crystal  symmetry  case  theory  result
MgNi$_6$Ge$_6$(10-11) surface  P6/mmm  3.8 Å slab  DFT-r2SCAN  average DOS within approximately ±0.2 eV of the Fermi level 0.563 states/eV per atom
RhPt$_2$Ga$_2$(10-11) surface  P-3m1  8.8 Å slab  r²SCAN+SOC  average DOS within approximately ±0.2 eV of the Fermi level 0.471 states/eV per atom
Pd$_3$AsSe(001) surface  C2/m  12.8 Å slab  DFT-HSE06  average DOS within approximately ±0.2 eV of the Fermi level 0.399 states/eV per atom
Sc$_6$MnAs$_2$  -  (10-10) surface slab, ≈12-Å-thick layer with the outermost Sc substituted by Hf, indices in the ordered crystal's lattice basis  DFT-r2SCAN  average DOS within approximately ±0.2 eV of the Fermi level 0.561 states/eV per atom; spin polarization around the Fermi energy 15.27 %; maximum local spin moment 2.585 μ_B